Computed values

| formula | space group | theory | incompressibility [GPa] |
|---|---|---|---|
| LaPd4As2 | P42/mnm | DFT-r2SCAN | 136 |
| NpMg3N4 | I4/mmm | DFT-r2SCAN | 163 |